compound	symmetry	case	theory	result
TaW7	P4/mmm	Pb substituting for Ta, 1 in 4	r2SCAN+rVV10	substitution energy E_sub 3.80 eV
LaPdSi	I41md	-	r²SCAN	electronic density of states near the Fermi level (within about 0.2 eV) 0.558 states/eV per atom
palmierite-type Ba3Nb2O8	R-3m	As substituting for Nb, 1 in 4	PBEsol	lattice parameter along the a axis 5.944 Å; cell length c 21.15 Å; average distance from the impurity site to the 4 nearest atoms 1.712 Å; ΔV/V (per-atom volumes) -2.291 %
SnTe₂ (tin ditelluride)	P3̄m1, no. 164	(0001) slab, 11.3 Å thick film	rev-vdW-DF2	work function φ 5.15 eV